DFT results

In experiments on Pd2MnSn (Fm-3m), a = 6.38 Å (L21, 298 K). When Pd2MnSn (space group Fm-3m) is calculated with vdW-DF-cx, the lattice constant a is 6.337 Å.
Measurements on YAu2 (I4/mmm) find a = 3.691, c = 8.959 Å (MoSi2 type). When YAu2 (space group I4/mmm) is calculated with vdW-DF3-opt2, the lattice constant a is 3.713 Å and the lattice constant c is 8.996 Å.